Simulation summary

crystal; space group; method; density of states within about 0.2 eV of the Fermi energy [states/eV per atom]; ħω_p (directional average) [eV]; Drude plasma frequency for light polarized in the basal plane [eV]; intraband plasma energy for polarisation parallel to the c axis [eV]; orientation-averaged ρλ product [10⁻¹⁶ Ω m²]; basal-plane ρλ [10⁻¹⁶ Ω m²]
HfTaNbRu3; P4mm; DFT-r2SCAN; 0.782; 4.273; 4.147; 4.514; 10.65; 12.14